Task: estimate the r2SCAN+rVV10 result for the reaction N2H4(g) → NH2* + NH2* (dissociative adsorption; NH2 goes to the Al atom and NH2 to the N atom) at two top atoms that face each other across a trough (bare Al and bare N) on clean (101̄0) AlN (simulation cell of area 1.23 nm²).
Answer: length of the new N-Al bond in the product 2.11 Å and length of the new N-N bond in the product 1.48 Å